{"formula": "GaAgK₂Cl₆", "sg": "#225", "case": "-1.5% biaxial strain in the (111) plane", "xc": "DFT-PBEsol", "strain energy per atom [meV/atom]": 1.855, "half-trace of the in-plane stress tensor (compression negative) [GPa]": -0.617}
{"formula": "BiGaFe₆", "sg": "#187", "xc": "WC", "density of states within about 0.2 eV of the Fermi energy [states/eV per atom]": 0.674, "degree of spin polarisation around EF [%]": -2.54, "maximum spin magnetic moment on a single atom [Bohr magnetons]": 2.392}